Within DFT (PBEsol), a (001) slab of AuAg4 (around 10 Å thick, {100} surface in the parent cubic setting, substitutional Li on the outermost Ag sites) is found to have a calculated E_gap of 0.00 eV.

Within MACE-MPA-0 (machine-learned potential), V5Mo4Rh [P4/mmm] is found to have an elastic stiffness c44 of 44.67 GPa, a Voigt-Reuss-Hill Poisson ratio ν_VRH of 0.379, a longitudinal wave velocity of the polycrystalline aggregate of 6.381 km s⁻¹, a speed of sound (shear waves, polycrystal) of 2.821 km s⁻¹ and a Debye temperature from elastic constants of 389.2 K.

Within HSE06 hybrid DFT, the (110) surface of Ag2HgGeS2Te2 [Fmm2] (6.0 Å film) is found to have a calculated E_gap of 2.14 eV.

Na5HCl2F2 [C2/m, No. 12] was studied in DFT (PBEsol), where its conduction-band effective mass equals 0.73 mₑ.

Within HSE06 hybrid DFT, a Ge-for-B substitution in Al3B2As5 [I-4m2, No. 119] (on 1 of 10 sublattice sites) (remark: doubtful: it includes the strain energy of another functional's geometry) is found to have a substitution energy E_sub of 0.20 eV.

KRbGeI4 [Cmcm, No. 63] was studied in PET-MAD-S 1.6+D3(BJ) (machine-learned potential), where its Voigt–Reuss–Hill shear modulus equals 6.74 GPa, its Hill-averaged Young's modulus equals 17.64 GPa, its highest phonon frequency at q = 0 for the cell used in the calculation equals 153.8 cm-1, its Voigt-Reuss-Hill Poisson ratio ν_VRH equals 0.308, its longitudinal wave velocity of the polycrystalline aggregate equals 2.498 km s⁻¹ and its speed of sound (shear waves, polycrystal) equals 1.317 km s⁻¹.

Within r2SCAN meta-GGA, CaMgGe [Pnma, No. 62] is found to have a V/N of 23.1 Å³ per atom.

The (11-20) facet of SrPtSb [P-6m2, No. 187] (slab thickness = 6.8 Å) was studied in MS-B86bl, where its electronic density of states near the Fermi level (within about 0.2 eV) equals 0.778 states/eV per atom.

A neutral Sc vacancy (next to 2 Ge, 10 Sc and 3 Te) in Sc10Ge3Te3 [P-62m, No. 189] (32-atom supercell, referenced to the pure elements) was studied in r2SCAN meta-GGA, where its energy of formation equals 1.59 eV.

Cu6ZnO8 [Fm-3m, No. 225] was studied in DFT (PBEsol), where its V/N equals 12.2 Å³ per atom.

Zr7TaC4N4 [Pm, No. 6] was studied in r2SCAN meta-GGA, where its E_form equals -1.32 eV per atom.

The (100) facet of KCeSe4 [P4/nbm, No. 125] (slab thickness = 9.4 Å) was studied in EV93, where its electron work function equals 3.39 eV.